Co3Ga2Ge2 (Immm, no. 71), (100) slab, 5.8 Å thick layer by r2SCAN => work function Φ 4.85 eV
Cs2SrZn2Se4 (C2/m, no. 12), (010) slab, 6.3 Å thick layer by WC => ionization potential 3.51 eV
Nb2AlSb3 (P-4m2, no. 115) by HSE06 => average DOS within approximately ±0.4 eV of the Fermi level 0.180 states/eV per atom
YCu4 (I4/mmm, no. 139), Lu_Y center, doped with 16.7% lutetium by HSE06 => average DOS within approximately ±0.4 eV of the Fermi level 0.369 states/eV per atom